compound, space group, system, theory, magnetic moment per atom [μB per atom]
FeMnPtPd2Ni3, Pm, at 4.5 GPa, r2SCAN, 1.24
FeZnPb2O6, R3, uniaxial strain ε = -1.5% along [0001], SOGGA, 0.41
MnFe2Zn, P4/mmm, -, HSE06, 1.18
Rb3CrTe4, I-43m, ε_biax = -0.5% in the (001) plane, WC, 0.13
Fe3Mn3Pt2Ni2, Pm, -, PBEsol, 1.60
Fe2Ni3Pd4, C2/m, -, HSE06, 1.19
Fe2Si, P-62m, under an applied pressure of 3 GPa, PBEsol, 1.14
CoRuAl, P3m1, -, PBEsol, 0.48